First-principles data

CaBiS2Cl (1 0 0) surface (No. 12), 13.2 Å film / BEEF-vdW (remark: doubtful: it includes the strain energy of another functional's geometry) / surface energy 0.4 J/m²
ordered PbS0.5Se0.25Te0.25 (10-10) surface (No. 166), 3.7 Å film / AM05 (remark: doubtful: it includes the strain energy of another functional's geometry) / surface energy 0.4 J/m²
epsilon-Cu3Sn (Pmmn), (001) surface, 9.6 Å film / r²SCAN / surface energy 0.9 J/m²
SrZn2Sn2 (P21/m), (100) surface, 9.4 Å film / PBEsol / surface energy 0.7 J/m²
Ge3Se2Te (0 1 0) surface (No. 11), 8.1 Å film / LDA (remark: doubtful: it includes the strain energy of another functional's geometry) / surface energy 0.4 J/m²
ordered Mg0.2Cd0.4Zn0.4Se (11-20) surface (No. 160), 8.3 Å film / HSE03 (remark: doubtful: it includes the strain energy of another functional's geometry) / surface energy 0.3 J/m²
ordered SrAuP0.5As0.5 (11-20) surface (No. 187), 6.6 Å film / MACE-MPA-0 (machine-learned potential) / surface energy 0.8 J/m²
RbTlCdSe2 (0 1 0) surface (No. 12), 8.8 Å film / r²SCAN (remark: doubtful: it includes the strain energy of another functional's geometry) / surface energy 0.3 J/m²
MoPd4 (R-3m), (10-11) surface, 4.7 Å film / r2SCAN+D3(BJ)-ATM / surface energy 2.1 J/m²
SrRuSb2 (1 0 0) surface (No. 129), 6.5 Å film / PBEsol / surface energy 1.0 J/m²
AgCuAl (0 1 0) surface (No. 11), 4.4 Å film / PBEsol / surface energy 1.1 J/m²
Ru2AgCu3 (0 1 0) surface (No. 38), 3.8 Å film / HSE06 (remark: doubtful: it includes the strain energy of another functional's geometry) / surface energy 1.6 J/m²